Simulation summary

Q: What does DD-r2SCAN give for interstitial Mo in alpha-Al2O3 in R-3c (net spin 2 μB at charge +2 and 1 μB at charge +1) (remark: such values missed their lab check)?
A: The emission linewidth at 0 K for electron capture by the +2 charge state is 0.76 eV and the emission linewidth at 0 K for hole capture by the +1 charge state is 0.76 eV.

Task: estimate the HSE06 result for the C–C complex (C_Si–C_Si) in Si (elemental silicon) (spin magnetic moments of 1 and 0 μB in charge states -1 and -2, respectively) (remark: the pair isn't bound at some charges; such values missed their lab check).
Answer: emission linewidth at 0 K for hole capture by the -2 charge state 0.13 eV

Q: What does HISS give for the Ge–vacancy complex (Ge_Si–V_Si) in 4H-carborundum in P6₃mc, #186 (Si(k) and Si(k) sites, total magnetization 2 μ_B (q = -2) and 1 μ_B (q = -3)) (remark: the spin is unsure; the pair isn't bound at some charges; such values missed their lab check)?
A: The emission linewidth at 0 K for hole capture by the -3 charge state is 0.43 eV.

Q: What does HSE06 give for the Sn–H complex (Sn_Hf–Hᵢ) in m-hafnium(IV) oxide (net spin moment: 1 μB for charge 0, 0 μB for charge -1, metastable defect configuration for charge 0) (remark: one charge is never the lowest (negative U); it has rearranged away from the named sites; one vibration describes it poorly; the host also self-traps holes; such values missed their lab check)?
A: The emission linewidth at 0 K for hole capture by the -1 charge state is 0.55 eV.

Task: estimate the HISS result for Be on C's site next to O on C's site in C in Fd-3m (net spin 1 μB at charge -1 and 0 μB at charge -2) (remark: such values missed their lab check).
Answer: emission linewidth at 0 K for electron capture by the -1 charge state 0.31 eV and emission linewidth at 0 K for hole capture by the -2 charge state 0.35 eV

Task: estimate the HISS result for a C dopant on an O site (C_O) in monoclinic zirconium(IV) oxide (3-coordinate O site, mean O–Zr bond length 2.09 Å, spin-only moments 2 μB (charge +2) and 1 μB (charge +1), charge +1 in a higher-lying local minimum) (remark: one charge is never the lowest (negative U); the spin is unsure; such values missed their lab check).
Answer: emission linewidth at 0 K for electron capture by the +2 charge state 0.56 eV

Task: estimate the HSE06 result for a F dopant on an O site (F_O) in cubic yttrium sesquioxide in Ia3̄, #206 (spin magnetic moments of 0 and 1 μB in charge states +1 and 0, respectively) (remark: the host also self-traps holes; such values missed their lab check).
Answer: emission linewidth at 0 K for hole capture by the 0 charge state 0.56 eV